Computed values

Compound & Symmetry & System & Theory & Remark & Surface formation energy [J/m²] \\
\hline
ZrPbO4 & I41md & (110) surface, 12.3 Å film & MACE-MPA-0 (machine-learned potential) & - & 0.76 \\
Hf$_{3}$Ni$_{2}$Zn$_{9}$(010) surface & Immm & 9.1 Å thick film & r2SCAN meta-GGA & - & 1.60 \\
CsNaTe(100) surface & P4/nmm & 13.1 Å thick film & DFT (PBEsol) & - & 0.29 \\
NiAgAl$_{2}$(110) surface & P4/mmm & 12.3 Å thick film & TM & doubtful: it includes the strain energy of another functional's geometry & 1.60 \\